DFT results

ilmenite SnZnO3 was studied in r²SCAN, where its volumetric mass density equals 6.76 g/cm^3, its formation energy ΔE_cp relative to the most competing phases equals 55 meV/atom and its cohesive energy equals 4.37 eV atom⁻¹.
Within r²SCAN, triclinic AcS2 (space group P-1, #2) is found to have a net magnetic moment μ of 0.0 Bohr magnetons per atom.
Within r²SCAN, orthorhombic ZnRhYSi (space group Pnnm, #58) is found to have a volumetric mass density of 6.72 g/cm^3, a formation energy ΔE_cp relative to the most competing phases of 127 meV/atom, a cohesive energy of 4.71 eV atom⁻¹ and a D(E_F) of 0.50 per eV per atom.
Within r²SCAN, the (320) orthorhombic ordered In0.5Al0.5N surface (space group Pna21, #33) is found to have an E_surf of 1.9 J m⁻².
tetragonal Nb4RuLaBa2O15 (space group P4/mbm, #127) was studied in r²SCAN, where its net magnetic moment μ equals 0.0 Bohr magnetons per atom.
CrAl2 (space group I4/mmm) was studied in r²SCAN, where its net magnetic moment μ equals 0.0 Bohr magnetons per atom.
tetragonal IrCo2Mn (space group P4/mmm, #123) was studied in r²SCAN, where its formation energy equals -0.2 eV atom⁻¹.
hexagonal Ni4Sb3Te2 (space group P63/mmc, #194) was studied in r²SCAN, where its formation energy equals -0.3 eV atom⁻¹.
Within r2SCAN+D4, trigonal ZnSb2 (space group P-3m1, #164) is found to have a net magnetic moment μ of 0.0 Bohr magnetons per atom.
tetragonal MnNbC (space group P4/nmm, #129) was studied in GGA-PBEsol, where its net magnetic moment μ equals 0.0 Bohr magnetons per atom.
the (100) orthorhombic CdLiNaGe surface (space group Pnma, #62) was studied in r²SCAN, where its electron work function equals 2.1 eV.
Within r2SCAN+U, tetragonal Ru2TiO6 (space group P42/mnm, #136) (without spin polarization) is found to have a compression modulus of 268 GPa.
Within r²SCAN, trigonal Al2AuCr (space group P-3m1, #164) is found to have a formation energy of -0.4 eV atom⁻¹.
monoclinic V3C2 (space group C2/m, #12) was studied in r²SCAN, where its volume per atom equals 10 Å³/atom.
the (10-14) alpha-AlLiO2 surface (space group R-3m, #166) was studied in r²SCAN, where its E_surf equals 1.1 J m⁻².
tetragonal NiFeNbAs (space group P42/mmc, #131) was studied in r2SCAN+rVV10, where its formation energy equals -0.2 eV atom⁻¹.
Ca4HfSi4O14·5H2O (space group P1) was studied in HSE, where its calculated minimum direct band gap equals 5.85 eV.
V2CuSn (space group C2/m) was studied in r²SCAN, where its volumetric mass density equals 7.81 g/cm^3, its formation energy ΔE_cp relative to the most competing phases equals 75 meV/atom, its cohesive energy equals 4.18 eV atom⁻¹ and its D(E_F) equals 0.57 per eV per atom.
monoclinic HfRhAg2O5 (space group P21, #4) was studied in r²SCAN, where its formation energy equals -1.5 eV atom⁻¹.
MnV11N6H2 (space group Cm) (double counting: following, bands: r2scan, kelvin: 600) was studied in r2SCAN+DMFT at 600 K, where its proportion of states on the magnetic ions at the poorer edge of the DMFT band gap, defined as 0 if the gap is absent or set by a broad band equals 0.00 %.
Within r2SCAN+rVV10, monoclinic RuSi2O7 (space group P21/c, #14) is found to have a formation energy of -2.2 eV atom⁻¹.
Within r2SCAN+rVV10, ZrRuF8 (space group P2/m) is found to have a volume per atom of 13 Å³/atom.
rhombohedral Bi2O3 (space group R-3c, #167) was studied in DD-r2SCANH with spin-orbit coupling, where its excess of the smallest direct bandgap over the fundamental bandgap at the DD-r2SCANH level equals 0.46 eV.
Within r²SCAN, Al2Si2O7 (space group P-1) is found to have a net magnetic moment μ of 0.0 Bohr magnetons per atom.
tetragonal Al2Fe2TbB (space group P4/mmm, #123) was studied in r²SCAN, where its spin polarisation of the current along its most favourable direction equals 0.00 %, its maximum altermagnetic spin splitting equals 0.00 eV, its average altermagnetic spin splitting equals 0.000 eV and its energy of the lowest non-altermagnetic order relative to the lowest altermagnetic order equals -104.5 meV per magnetic atom.
Within r2SCAN+rVV10, monoclinic GeIr2O7 (space group P21/c, #14) is found to have a formation energy of -1.1 eV atom⁻¹.
Within r²SCAN, orthorhombic AlTi3N (space group Cmcm, #63) is found to have a formation energy of -1.1 eV atom⁻¹.
monoclinic ScBaF (space group C2/c, #15) was studied in r²SCAN, where its calculated E_gap equals 0.0 eV.
Within G₀W₀@r2SCAN, β-BBO (BaB2O4) is found to have a calculated minimum direct gap minus fundamental gap from G0W0, excluding exciton binding of 0.09 eV.
Co3Si (space group I4/mcm) was studied in r²SCAN, where its formation energy equals -0.1 eV atom⁻¹.
Within r²SCAN, orthorhombic ordered Ba0.4Sr0.6O (space group Cmcm, #63) is found to have a calculated minimum direct band gap of 3.48 eV.
Within r²SCAN, CaAg2F8 (space group P4/mcc) is found to have a reaction energy for F2 evolution of 1.69 eV per molecule and a relative mass loss Δm/m_0 for the first F2 release step of 9.3 %.